{"compound": "Pd4Mn5", "space_group": "Immm", "method": "HLE17", "remark": "not the ground state", "density of electronic states g(E) within roughly 0.2 eV on either side of the Fermi level [states/eV per atom]": 0.531, "spin polarisation of the electronic states near the Fermi level [%]": -56.18, "largest atomic spin magnetic moment [μB]": 4.207}
{"compound": "Nb4B2TiSe", "space_group": "P-6m2", "method": "r²SCAN", "density of electronic states g(E) within roughly 0.2 eV on either side of the Fermi level [states/eV per atom]": 0.693}
{"compound": "IrAl8", "space_group": "I4/mmm", "system": "at 10 GPa", "method": "r²SCAN", "density of electronic states g(E) within roughly 0.2 eV on either side of the Fermi level [states/eV per atom]": 0.391}
{"compound": "Ti2Te3", "space_group": "R-3", "system": "-1.5% biaxial strain in the (10-10) plane", "method": "LDA", "density of electronic states g(E) within roughly 0.2 eV on either side of the Fermi level [states/eV per atom]": 0.742}
{"compound": "TiAu2In", "space_group": "P4/mmm", "method": "LDA (VWN)", "density of electronic states g(E) within roughly 0.2 eV on either side of the Fermi level [states/eV per atom]": 0.858, "mean Fermi velocity ⟨vF⟩ [10⁵ m/s]": 4.118, "spin polarisation of the electronic states near the Fermi level [%]": -3.33, "largest atomic spin magnetic moment [μB]": 0.177}
{"compound": "Zr2TiZn3", "space_group": "P4/mmm", "method": "AM05", "density of electronic states g(E) within roughly 0.2 eV on either side of the Fermi level [states/eV per atom]": 0.352}
{"compound": "NbSn2S5Se", "space_group": "P3m1", "method": "r²SCAN-L", "density of electronic states g(E) within roughly 0.2 eV on either side of the Fermi level [states/eV per atom]": 0.279}
{"compound": "LaNiO2", "space_group": "P4/mmm", "system": "+1.6% uniaxial strain along [001]", "method": "HISS", "density of electronic states g(E) within roughly 0.2 eV on either side of the Fermi level [states/eV per atom]": 0.046, "spin polarisation of the electronic states near the Fermi level [%]": 73.57, "largest atomic spin magnetic moment [μB]": 1.002, "elastic strain energy [meV atom⁻¹]": 2.719, "uniaxial stress σ (positive in tension) [GPa]": 4.090}
{"compound": "TiNi5", "space_group": "Cmmm", "system": "+1.5% biaxial strain in the (001) plane, other dimensions held", "method": "LDA", "density of electronic states g(E) within roughly 0.2 eV on either side of the Fermi level [states/eV per atom]": 1.078}
{"compound": "Ta5Cr3", "space_group": "P4/mmm", "system": "on the lattice of Ta5Mo3", "method": "OFR2", "density of electronic states g(E) within roughly 0.2 eV on either side of the Fermi level [states/eV per atom]": 1.302}
{"compound": "Cu8Sn", "space_group": "I4/mmm", "method": "LDA", "density of electronic states g(E) within roughly 0.2 eV on either side of the Fermi level [states/eV per atom]": 0.295}
{"compound": "ZrSnSe2Te2", "space_group": "P-3m1", "system": "+1.5% biaxial strain in the (0001) plane", "method": "v2-sregTM", "density of electronic states g(E) within roughly 0.2 eV on either side of the Fermi level [states/eV per atom]": 0.239}
{"compound": "Zr2IrSi2", "space_group": "Immm", "method": "r²SCAN", "remark": "doubtful: the average over energy may be far from the value at the Fermi level itself, and can even change the other way", "density of electronic states g(E) within roughly 0.2 eV on either side of the Fermi level [states/eV per atom]": 0.521}
{"compound": "Co2AlSn2", "space_group": "P-3m1", "system": "+1% biaxial strain in the (10-10) plane", "method": "BLYP", "density of electronic states g(E) within roughly 0.2 eV on either side of the Fermi level [states/eV per atom]": 0.500, "elastic strain energy [meV atom⁻¹]": 1.441, "average in-plane stress (tensile positive) [GPa]": 1.353}
{"compound": "rock-salt ZnS", "space_group": "Fm-3m", "system": "-0.8% biaxial strain in the (001) plane", "method": "GGA-PBEsol", "density of electronic states g(E) within roughly 0.2 eV on either side of the Fermi level [states/eV per atom]": 0.233, "mean Fermi velocity ⟨vF⟩ [10⁵ m/s]": 3.688, "elastic strain energy [meV atom⁻¹]": 1.261, "average in-plane stress (tensile positive) [GPa]": -1.384}
{"compound": "ZrTe3", "space_group": "P4/mmm", "method": "SCAN+rVV10", "remark": "doubtful", "density of electronic states g(E) within roughly 0.2 eV on either side of the Fermi level [states/eV per atom]": 0.914, "mean Fermi velocity ⟨vF⟩ [10⁵ m/s]": 4.559}
{"compound": "Ti2PdRh5", "space_group": "I4/mmm", "method": "GGA-PBEsol", "density of electronic states g(E) within roughly 0.2 eV on either side of the Fermi level [states/eV per atom]": 0.790}
{"compound": "SnGe3S4", "space_group": "Pmmm", "system": "at 1 GPa", "method": "r²SCAN", "density of electronic states g(E) within roughly 0.2 eV on either side of the Fermi level [states/eV per atom]": 0.026}
{"compound": "Nb3Ir", "space_group": "Pm-3n", "method": "MN15-L", "density of electronic states g(E) within roughly 0.2 eV on either side of the Fermi level [states/eV per atom]": 0.706}
{"compound": "CoNi4Ag3", "space_group": "P4mm", "method": "GGA-PBEsol", "density of electronic states g(E) within roughly 0.2 eV on either side of the Fermi level [states/eV per atom]": 1.074, "spin polarisation of the electronic states near the Fermi level [%]": -67.21, "largest atomic spin magnetic moment [μB]": 1.780}
{"compound": "Ca4CdSn2", "space_group": "R-3m", "system": "at 4 GPa", "method": "OFR2", "density of electronic states g(E) within roughly 0.2 eV on either side of the Fermi level [states/eV per atom]": 0.211}
{"compound": "Ag2CuPbSe4", "space_group": "I-4", "method": "r²SCAN", "density of electronic states g(E) within roughly 0.2 eV on either side of the Fermi level [states/eV per atom]": 0.554}
{"compound": "HfZrCo2Au2Zn2", "space_group": "P-4m2", "method": "HISS", "density of electronic states g(E) within roughly 0.2 eV on either side of the Fermi level [states/eV per atom]": 0.172, "spin polarisation of the electronic states near the Fermi level [%]": 58.75, "largest atomic spin magnetic moment [μB]": 1.926}
{"compound": "Cd2SeTe", "space_group": "P4/nmm", "system": "+3% uniaxial strain along [100], other dimensions held", "method": "TM", "density of electronic states g(E) within roughly 0.2 eV on either side of the Fermi level [states/eV per atom]": 0.287}
{"compound": "Hf2TaS5Te", "space_group": "P3m1", "method": "r²SCAN", "density of electronic states g(E) within roughly 0.2 eV on either side of the Fermi level [states/eV per atom]": 0.343}
{"compound": "B2 RhIn", "method": "LDA", "density of electronic states g(E) within roughly 0.2 eV on either side of the Fermi level [states/eV per atom]": 0.631, "mean Fermi velocity ⟨vF⟩ [10⁵ m/s]": 3.738}
{"compound": "Ag2IrBr6", "space_group": "R-3", "method": "HSE06+D3(BJ)", "density of electronic states g(E) within roughly 0.2 eV on either side of the Fermi level [states/eV per atom]": 0.730}
{"compound": "Ba2Zn7Cd", "space_group": "P-4m2", "system": "+2% uniaxial strain along [110], other dimensions held", "method": "r²SCAN", "density of electronic states g(E) within roughly 0.2 eV on either side of the Fermi level [states/eV per atom]": 0.669, "elastic strain energy [meV atom⁻¹]": 1.230, "uniaxial stress σ (positive in tension) [GPa]": 0.905}
{"compound": "Hf2C", "space_group": "P-3m1", "method": "MS1", "density of electronic states g(E) within roughly 0.2 eV on either side of the Fermi level [states/eV per atom]": 0.652, "mean Fermi velocity ⟨vF⟩ [10⁵ m/s]": 3.467}
{"compound": "CaCoNiSn2", "space_group": "I-4m2", "method": "HSE", "density of electronic states g(E) within roughly 0.2 eV on either side of the Fermi level [states/eV per atom]": 0.379, "spin polarisation of the electronic states near the Fermi level [%]": 4.45, "largest atomic spin magnetic moment [μB]": 1.834}
{"compound": "Hf2Zn3Al3", "space_group": "Pmmm", "method": "revTPSS", "density of electronic states g(E) within roughly 0.2 eV on either side of the Fermi level [states/eV per atom]": 0.273}
{"compound": "ZrTiPd2Si4", "space_group": "Pm", "system": "+1.5% biaxial strain in the (001) plane", "method": "r²SCAN", "density of electronic states g(E) within roughly 0.2 eV on either side of the Fermi level [states/eV per atom]": 0.372, "elastic strain energy [meV atom⁻¹]": 3.768, "average in-plane stress (tensile positive) [GPa]": 2.578}